crystal, space group, theory, formation energy [eV atom⁻¹]
FeCrO3, Pna21, r2SCAN+U, -2.01
BaLa₅In₂, P4/mmm, DFT-PBEsol, -0.26